[r2SCAN] MnZn₂WO₆ (R3, No. 146), silver substituting for manganese, 1-in-4 replacement (remark: not the ground state): substitution energy = 3.96 eV
[optB88-vdW] Sr₃Ca₅ (R3̄m, No. 166), (112̄0) facet, 6.0 Å slab (remark: doubtful: it includes the strain energy of another functional's geometry): surface energy = 0.51 J/m²
[r2SCAN] SrAgAl₆ (P4/mmm, No. 123), neutral aluminum monovacancy (5-fold site), 32-site supercell: density of states within about 0.4 eV of the Fermi level = 0.264 states/eV per atom
[r2SCAN] HfRu2Ge (Fm-3m), (110) surface, 8.8 Å film: mean distance to the nearest neighbour = 2.631 Å, distance between the film's outermost nuclei = 6.721 Å, shortest distance between two atoms = 2.590 Å
[HISS] Ta8Pd (I4/mmm), (100) surface, 9.6 Å film: density of states within about 0.2 eV of the Fermi level = 0.620 states/eV per atom
[r2SCAN+D3(BJ)] BaAu₂SnS₄ (I222, No. 23), chlorine substituting for sulfur, 1-in-16 replacement: calculated widest gap near the Fermi level = 0.681 eV, calculated gap between filled and empty levels = 0.485 eV
[HSE06] cubic ZrV₂O₇ (Pa3̄, No. 205), tungsten substituting for zirconium, 1-in-4 replacement (remark: doubtful: the moment doesn't fit the electron count, so bands are partly filled on this k-mesh): calculated widest gap near the Fermi level = 3.276 eV, calculated gap between filled and empty levels = 0.000 eV, net spin moment of the cell = 0.500 μB, largest spin moment on one atom = 0.181 μB [measured: undoped ZrV2O7 (Pa-3): optical gap = 2.05 eV (ceramic, 298 K, UV-vis absorption)]
[r2SCAN] Cu6NbWTe8 (P-4m2): density of states within about 0.4 eV of the Fermi level = 0.556 states/eV per atom
[r2SCAN] Hf₂Zr₂C₃ (P1̄, No. 2), neutral zirconium monovacancy, 28-atom simulation cell, with respect to the elemental phases: formation energy = 5.58 eV
[r2SCAN] Ni₃Sn₂Sb₂ (Cm, No. 8), (010) facet, 6.0 Å slab: calculated band gap = 0.00 eV
[PET-MAD-S 1.6 (machine-learned potential)] Sc₂ZrN₃ (P3̄m1, No. 164), molybdenum substituting for zirconium, 1-in-4 replacement: substitution energy = 3.16 eV
[SevenNet-0 (machine-learned potential)] Ir₅Al₆ (Immm, No. 71): volume = 14.7 Å³ per atom